Simulation summary

With DFT (LDA), we obtain for Fe$_{2}$Ir$_{2}$CaSrGe$_{4}$ (C222, orthorhombic) (remark: doubtful: it includes the strain energy of another functional's geometry) a formation energy referenced to the I$\bar{4}$m2 phases of CaIrFeGe$_{2}$ and SrIrFeGe$_{2}$ of 4.433 meV/atom.